Simulation summary

DFT (r2SCAN) predicts that As12 K4 Si7 Sn1 (space group C2/c) has a net magnetic moment μ of 0.00 μB/atom.
DFT (r2SCAN) predicts that S3 Se1 Ti2 (space group P$\bar{3}$m1) has a net magnetic moment μ of 0.00 μB/atom.